compound & space group & case & functional & remark & ΔH$_{f}$ (E$_{F}$ = E$_{VBM}$ + E$_{g}$/2) [eV] \\
\hline
Te$_{3}$SeO$_{8}$ & P$\bar{1}$ & tellurium vacancy, 2i site at (0.0, 0.26, 0.43), under the growth conditions most favorable for the defect & r2SCAN+rVV10 with HSE06 band edges & From another starting structure this defect rearranged the whole cell, so a lower form exists, its energies are upper limits, and its levels may be wrong & 1.94 \\